DFT results

Formula; Space group; Case; Functional; Remark; Result
monoclinic HfO2(001) between Ti3AlC(001) electrodes; -; "interstitial F (4.1 Å into the electrode from the electrode's outer plane; nearest its centre are F at 0.0 Å, Al at 1.9 Å and Ti at 2.1 Å) in a stack"; PBEsol on r²SCAN geometries; "atoms' shifts narrowly missed their lab check; one small model of the interface; the stack's own moments are left out"; "initial-state shift in the 2p binding energy of one aluminum atom caused by the defect centered 1.9 Å away 0.76 eV; defect-induced Ti 2p core-level binding energy shift (initial-state approximation, mean of 3 atoms at 2.1 Å from the defect centre) 0.25 eV; initial-state shift in the 2p binding energy of one titanium atom caused by the defect centered 2.2 Å away 0.24 eV; initial-state shift in the 2p binding energy of one aluminum atom caused by the defect centered 2.7 Å away 0.09 eV; initial-state shift in the 1s binding energy of one carbon atom caused by the defect centered 2.9 Å away 0.04 eV; defect-induced C 1s core-level binding energy shift (initial-state approximation, mean of 3 atoms at 3.0 Å from the defect centre) 0.06 eV"
reaction TaI5* → TaI4* + I* on Si-terminated TaSi2(10-12) precovered with 6.5 CH3 per nm²; -; in-plane cell area 1.53 nm²; RPBE//rev-vdW-DF2; "the surface itself rearranges; an adsorbed state may be short-lived; the reactant is unbound in this method, so this means little"; Ea from the adsorbed reactant 0.31 eV
tetragonal PbTiO3; P4mm; Cd on Ti's site; r2SCAN; -; "Bader charge of the Cd atom in charge state 0 1.31 e; Bader charge of the Cd atom in charge state -2 1.29 e"
monoclinic zirconia; -; Tc dopant on a Zr site (Tc_Zr), total magnetic moment 1 μB for q = +2 and 2 μB for q = +1; r2SCAN; such barriers missed their lab check, and real ones can be far lower; "electron capture barrier Eb (classical, CCD, initial charge state q = +2) 1.81 eV; Marcus-theory energy barrier to electron capture, initial charge +2 2.02 eV"
reaction MoI4* + Al* → MoI3* + AlI* on Mo(110) precovered with 14.3 Al per nm²; -; in-plane cell area 1.12 nm²; optB88-vdW//rev-vdW-DF2; the same calculation in rev-vdW-DF2 missed its lab check on clean surfaces' barriers; activation barrier with respect to the separately adsorbed reactants 0.55 eV
CHCHCCHCHCHCC* → CHCHCCCHCHCC* + H* on Rh(100); -; -; r²SCAN+rVV10//rev-vdW-DF2; not checked against measurements; energy change of the surface reaction, each species adsorbed on its own 0.26 eV
beta-silicon nitride; -; Re dopant on a Si site (Re_Si), charge 0, spin 1/2, about Cs symmetry, nucleus: N with 2 Si at 1.72 Å and 1 Re at 2.04 Å, 2.04 Å from the atom with the most spin; HSE06; -; "¹⁴N principal hyperfine coupling constant (smallest in magnitude) -4.77 MHz; intermediate-magnitude principal value of the ¹⁴N hyperfine tensor -6.92 MHz; largest-magnitude principal component of the nitrogen-14 hyperfine interaction -8.09 MHz; core spin-polarisation contribution to the ¹⁴N Fermi contact term -0.18 MHz"
V_O defect in amorphous Ga2O3; -; realization no. 4 of the 180-atom cell; HSE06 (relaxed in HSE06) + transition-state theory with r²SCAN prefactors; "a learned potential made the glass; not checked against measurements; corrected for the glass's own relaxation; a lower path may be missing"; base-10 logarithm of the diffusivity prefactor D0 in cm²/s in the +2 charge state, 100–400 °C -1.5
antiferrodistortive strontium titanate; -; Cr dopant on a Ti site (Cr_Ti), charge 0, spin 1, about C1 symmetry, nucleus: Ti with 6 O at 1.87 to 2.06 Å, 3.86 Å from the atom with the most spin, mean of 2 alike; HSE06; "hardly checked against measurements for such a metal; some of the distortion may be the host's own"; "⁴⁷Ti principal hyperfine coupling constant (smallest in magnitude) 0.82 MHz; intermediate-magnitude principal value of the ⁴⁷Ti hyperfine tensor 0.87 MHz; largest-magnitude principal value of the ⁴⁷Ti hyperfine tensor 0.92 MHz; core-polarization contribution to the ⁴⁷Ti isotropic hyperfine coupling 0.09 MHz"
amorphous Ga-Zn-O with Ga:Zn = 5:1; -; "O atom (bonded to 2 Ga and 1 Zn; 3.28 Å from the defect) (the higher in coupling of 2 such) at an O vacancy (charge +2; the missing O was bonded to 3 Ga and 1 Zn; nearest metals Ga at 1.9 Å, Ga at 2.3 Å, Zn at 2.5 Å, Ga at 2.8 Å and Ga at 3.0 Å)"; r2SCAN; "such values missed their lab check; a learned potential made the glass; includes a lasting rearrangement of the glass"; "¹⁷O quadrupolar coupling constant C_Q 5.30 MHz; EFG asymmetry parameter η 0.82"
the reaction SiHCl3* → SiCl3* + H* on Si-terminated IrSi(011) (axes b < a < c) precovered with 19.1 Ir per nm²; -; 1.57 nm² cell; rev-vdW-DF2; further bonds break past the saddle; "stretched Si-H bond length in the TS geometry (bond breaking) 1.55 angstrom; magnitude of the imaginary vibrational wavenumber at the saddle point, slab kept rigid 65 1/cm; total net Bader charge of the adsorbed species in the TS geometry 0.08 e; ZPE correction to the forward barrier -0.04 eV"
amorphous In-Zn oxide (In:Zn = 1:1); -; "O atom (neighbours Zn at 2.10 Å (which has 4 O), In at 2.19 Å (5 O), Zn at 2.21 Å (5 O), In at 2.30 Å (6 O); 2.35 Å from the defect) at an O vacancy (charge +2; the missing O was bonded to 2 In and 2 Zn; nearest metals Zn at 2.1 Å, In at 2.3 Å, Zn at 2.5 Å, In at 3.0 Å and In at 3.6 Å), 1 eV broadening, energy scale calibrated to ZnO's measured peak"; r²SCAN with half a core hole; "such values missed their lab check; a learned potential made the glass; includes a lasting rearrangement of the glass"; "photon energy at which the O K-edge absorption cross section first reaches 0.25 Mb 530.85 eV; E_centroid (O K-edge XAS, 528–548 eV) 537.84 eV; position of the 1st of 2 absorption peaks at the O K edge 533.0 eV; E_peak (O K-edge XAS, 2nd of 2 peaks) 539.1 eV"